formula	symmetry	method	remark	formation energy [eV per atom]
tetragonal Zr3Ga2	P4/mbm, No. 127	r²SCAN+SOC	doubtful: it includes the strain energy of another functional's geometry	-0.6